Simulation summary

CoNiGeSi [P4mm], (110) surface, 8.9 Å film / DFT (LDA) / electron work function 5.05 eV
AsNbS4 [Cm], sheet, 1 layer / PBE+D3(BJ) (remark: doubtful) / density of states N(E) averaged over approximately EF ± 0.2 eV 0.128 states/eV per atom
MgO [F-43m], (110) surface, 21.2 Å film / DFT-r2SCAN / electron affinity 2.15 eV; vs expt.: MgO (Fm-3m): electron affinity 0.85 eV
AlGa3InP4As [Cm] / PET-OMat-S+D3(BJ) (machine-learned potential) / isotropic shear modulus μ (Hill approximation) 42.73 GPa / isotropic Young's modulus in the Voigt–Reuss–Hill (VRH) scheme 108.0 GPa / maximum zone-centre vibrational frequency of the computational cell 438.1 cm⁻¹ / mixing energy relative to Ga4AlP4As and In4AlP4As in the Cm structure 6.360 meV/atom / ν (Hill average) 0.264 / estimated Vickers hardness (empirical correlation) 6.452 GPa
NiCo4La [Cmmm] / DFT-PBEsol / density ρ 8.674 g/cm3 / average nearest-neighbor distance ⟨dNN⟩ 2.464 Å / cell length a 4.787 Å / lattice parameter b 8.854 Å / c lattice constant 3.915 Å / mean nearest-neighbour (NN) distance of nickel for a coordination number of 6 2.526 Å
monoclinic NaOH, Sr dopant on a Na site, 1 out of 16 / DFT-r2SCAN / cell length a 3.385 Å / lattice parameter b 3.422 Å / average nearest-neighbor distance at the 11-coordinate dopant site 2.669 Å
rutile GeO2 [P42/mnm], (100) surface, 4.4 Å film / PET-OMat-S (machine-learned potential) / surface energy σ 0.78 J m-2
ordered AlAs0.75Sb0.25 (010) [Cm], 4.1 Å thick / DFT-PBEsol / calculated minimum vertical band gap 1.888 eV